crystal, symmetry, system, functional, remark, result
am-InGaZnO4, -, "H atom (neighbours Zn at 1.59 Å (which has 3 O), Zn at 1.77 Å (3 O); nearest O at 2.84 and 2.90 Å) at an O vacancy holding two H (charge 0; as two H on metals; the missing O was bonded to 1 Ga and 3 Zn; nearest metals Zn at 1.7 Å, Zn at 1.9 Å, Zn at 2.5 Å, Ga at 3.1 Å and In at 3.4 Å)", LAK on r2SCAN geometries, "such values missed their lab check, which had only other elements; a learned potential made the glass", C_Q(²H) 0.053 MHz; electric-field-gradient (EFG) asymmetry η 0.64
electron-attachment-induced dissociation of gaseous SnH2(py) into SnH(py) and a free H⁻ ion, -, py: pyridine, ωB97M-V//ωB97X-D3(BJ), not checked against measurements, thermochemical onset at 0 K 1.98 eV
dissociation of adsorbed SiH3Cl into adsorbed SiH2Cl and H on W(110), -, -, rev-vdW-DF2, not checked against measurements, "reaction energy E_rxn, non-interacting separate adsorbates -0.38 eV"
SiC, No. 216, "Bi replacing Si at the coherent twin interface with (111) twin plane, rotational twin, charge state +1", r²SCAN, -, QTAIM charge of Bi in the site adjacent to the fault plane 1.38 e; nearest-neighbour distance of Bi at the site closest to the fault plane 2.142 angstrom; Bader charge on Bi in the bulk-like region far from the fault 1.39 e; dNN(Bi) far from the fault 2.14 angstrom
"AlN(10-10), bare before modification, with each of 4.3 N per nm² replaced by 3 Br", -, 0.93 nm² supercell, rev-vdW-DF2//r2SCAN+rVV10, "a rebuilt layer, which a real surface needn't reach", "ΔV_vac relative to the unmodified surface, referenced to the bulk-like potential in the slab interior 2.33 eV"
Ge dangling bond bonded to two O atoms and one Ge atom near the interface between GeO2 and Ge(001) in model 2, -, "1.1 Å into the amorphous GeO2 from interface 1, total charge 0, reaction: Ge• + H2 → Ge-H + H", LC-ωPBE, one path at one site in one model; the products have a lower arrangement; not checked against measurements, reverse reaction barrier 0.05 eV; reaction energy ΔEr (EFS − EIS) 1.04 eV
amorphous In-Ga-Zn oxide (In:Ga:Zn = 2:3:1), -, "O atom (bonded to 2 In and 1 Ga; 3.20 Å from the defect) at interstitial H (charge -1; as H on metal; nearest metals Ga at 1.8 Å, In at 2.0 Å, Ga at 2.8 Å, Ga at 3.0 Å and Ga at 3.2 Å)", HSE06 on r2SCAN geometries, such values missed their lab check; a learned potential made the glass; usually not the lowest form at this charge, C_Q (e²qQ/h) of ¹⁷O 5.42 MHz
C at the [0001] Σ13 (31-40) symmetric tilt grain boundary in hcp Ru, -, Γ = 1/0.83 atoms/nm², RPBE, the same calculation in r2SCAN missed its lab check, impurity segregation energy at the preferred site with respect to an interstitial position in bulk Ru (negative = exothermic) -1.06 eV